Simulation summary

Compound & Space group & Case & Functional & Remark & Result \\
\hline
SiH2I2 adsorbed on bare Co(0001) & - & coverage 1.19 per nm², intact & rev-vdW-DF2 & at best metastable, as a reacted form is lower in r2SCAN+rVV10 & shortest I-Co bond length between adsorbate and surface 2.66 Å \\
gaseous TeEtF & - & name: ethylfluorotellurium & r2SCAN-D4//ωB97X-D3(BJ) & not checked against measurements & vertical ionization potential 8.23 eV; adiabatic ionization energy 8.18 eV; vertical electron affinity (VEA) 0.36 eV; EA_adiab 1.10 eV; VDE (anion) 1.93 eV \\
H interstitial close to the Si(110)/SiO$_2$ interface & - & 1.5 Å into the Si from interface 1, bonded to 2 Si at charge +1, bonded to 1 Si at charge -1, Fermi level at the VBM of Si, against H2 molecules & DFT-r2SCAN & one site in one model; not checked against measurements & E$_{form}$(q = +1) 0.56 eV; E$_{form}$(q = 0) 1.54 eV \\
monoclinic GaInO$_4$Zn & P2/m & oxygen self-interstitial paired with a magnesium-on-zinc substitution, row-ordered Ga/Zn, charge state +1, S = 1/2, approximate Cs symmetry & PBEsol on HSE06 geometries & - & integrated spin density summed over all Ga sites 0.00 electrons; integrated spin density summed over all In sites 0.00 electrons; integrated spin density summed over all Mg sites 0.00 electrons; integrated spin density summed over all O sites 1.00 electrons; integrated spin density summed over all Zn sites 0.01 electrons \\
Si(111) with one F bonded to every outermost Si atom & - & etch step (*Si)2SiF2 → the surface without it + SiF2(g) (SiF2 leaving; once the site has reacted with 1 F2), cell area 1.15 nm² & rev-vdW-DF2//r2SCAN+rVV10 & r2SCAN+rVV10 missed its lab check on desorption; an adsorbed atom starts beneath the surface; other bonds change too & ΔE to the separated products 2.10 eV; energy of the desorbed gaseous product relative to its adsorbed state 0.20 eV \\
the gas-phase dissociative electron attachment e⁻ + SnH2Me → SnH2 + CH3⁻ & - & - & r2SCAN-D4//ωB97X-D3(BJ) & not checked against measurements & thermochemical reaction threshold ΔE(0 K) 1.83 eV \\
B at the Σ5 (210)[001] symmetric tilt grain boundary in fcc Ir & - & interstitial, 3.03 solute atoms per nm² & DFT-r2SCAN & - & nearest-neighbor B-Ir distance (shortest) 2.09 Å; Bader partial charge on the B solute 0.35 e; Δδ$_n$ (normal expansion, relative to clean GB) 0.17 Å \\
monoclinic ZrO$_2$(010) sandwiched between TiN(001) electrodes with an excess of 5.5 O atoms/nm² & - & O atom (bonded to 1 Ti at 1.98 Å and 2 Zr at 2.08 to 2.17 Å; 0.9 Å from the defect's centre; 2.0 Å into the monoclinic ZrO2(010) from the electrode's outer plane) at an O vacancy (2.0 Å into the monoclinic ZrO2(010) from the electrode's outer plane) in a stack & r2SCAN ΔSCF & atoms' shifts narrowly missed their lab check; one small model of the interface; includes a wider rearrangement of the stack; atoms move off their sites; the defect has rebonded away from its first site & E$_B$(O 1s, with defect) − E$_B$(O 1s, same atom without defect) 0.43 eV \\
a-InZnO (In:Zn = 2:1) & - & O atom (bonded to 1 In and 2 Zn; 2.63 Å from the defect) at an O vacancy holding two H (charge 0; as two H on metals; the missing O was bonded to 2 In and 2 Zn; nearest metals In at 2.1 Å, Zn at 2.2 Å, Zn at 2.3 Å, In at 2.3 Å and Zn at 3.3 Å) & DFT-r2SCAN & such values missed their lab check; a learned potential made the glass & ¹⁷O NMR quadrupolar coupling parameter C_Q 3.95 MHz; EFG asymmetry parameter η 0.77 \\
monoclinic HfO$_2$($\bar{1}$11) ALD starting surface with 2.3 terminal hydroxyls and 2.3 bridging hydroxyls (OH) per nm² & - & reaction O-H* + Hf(NMe2)4 → O-Hf(NMe2)3* + HNMe2 (first ligand exchange), surface supercell of 1.31 nm² & r2SCAN+rVV10 & - & TS distance between the H and N atoms that become bonded 1.40 Å; TS distance between the Hf and O atoms that become bonded 2.12 Å; transition-state interatomic distance of the O–H bond broken in the reaction 1.15 Å; transition-state interatomic distance of the Hf–N bond broken in the reaction 2.29 Å; lower bound on ν‡ (imaginary mode, absolute value) 516 1/cm \\
interstitial C impurity in the Σ23 (5 $\bar{1}$4 3)/($\bar{5}$ $\bar{1}$3 6) asymmetric boundary of bcc Mo, misorientation angle 40.5° & - & position 17 in the MLIP stability order of 82 sites (most stable = 1), coverage of 0.66 solute atoms per nm² & LAK + Landauer transport & the same calculation in r2SCAN missed its lab check on pure metals' clean boundaries & change in specific resistance relative to the clean grain boundary 0.074 fΩ m²; resistance–area product (RA) 1.05 fΩ m²; average probability that an electron coming from the (5 $\bar{1}$4 3) grain is reflected 55.5 %; average probability that an electron coming from the ($\bar{5}$ $\bar{1}$3 6) grain is reflected 54.8 %; area-normalized Landauer conductance 0.5257 ×10¹⁵ S/m² \\
tetragonal P4mm PbZr$_{0.5}$Ti$_{0.5}$O$_3$(001) ferroelectric capacitor with Al(001) electrodes under short-circuit boundary conditions & - & 17 cation planes thick, ending in (Zr,Ti)O2, ordered alloy, fcc Al strained to fit the film, abrupt single-domain model, at the interface that the polarization points toward & r2SCAN+rVV10 & not checked against measurements & out-of-plane separation Δz between the film's outermost cations and the electrode's terminating plane 2.44 Å; vertical buckling in the electrode's terminating layer at the interface 0.00 Å; area-normalized Bader charge of the adjacent half-electrode -1.06 e/nm²; average Bader charge of the film's outermost O atoms -1.29 e; signed distance from the film's outermost cation plane to its outermost oxygen atom (outward positive) -0.46 Å \\
atomic Ni adsorbed on the Al/Ni-terminated (110) facet of NiAl (structure type CsCl) & - & ideal bulk-truncated surface & DFT-PBEsol & not checked against measurements & effective formation energy with chemical potentials set by the stoichiometric bulk crystal at 300 °C 1.53 eV \\
C11b MoSi$_2$(110)/N/C11b MoSi$_2$(110) junction with 7.1 N atoms/nm² & - & bottom-up layer sequence, 0° between close-packed rows & r2SCAN + Landauer transport & this method missed its lab check on sharp joins of pure metals; an idealized interface; sensitive to the cell, as the crystal has few channels & resistance–area product (RA) 16.8 fΩ m²; electron reflection coefficient R (mean) 65.4 %; area-normalized Landauer conductance 0.03906 ×10¹⁵ S/m² \\
monoclinic O$_2$Zr & P2$_1$/c & gallium-on-zirconium substitution & DFT-r2SCAN & - & d$_{NN}$(Ga–O) at q = +1 1.89 Å; off-center displacement of Ga (charge state +1) 0.44 Å \\
bare Cu(111) & - & reaction [C5H3N]H* + RuO4 → [C5H3N]ORuO2(OH)* at a full inhibitor layer of pyridine (bound by pyridine → C5H4N* + ½ H2; 4.7 per nm²), 1.48 nm² cell, gas at 10 Pa & transition-state theory on r2SCAN+rVV10 & not checked against measurements; with estimated vibrations & k$_B$ T² d ln k/dT for the reaction from the adsorbed state at 250 °C 1.86 eV; log10(ν / s⁻¹) of the reaction out of the adsorbed state at 250 °C 13.2; lg(k/s⁻¹) for the reaction starting from the adsorbed state, 250 °C -4.7; log10 of the backward rate constant (s⁻¹) at 250 °C -2.5; lg of the reactive collision probability at the surface at 250 °C 0.0 \\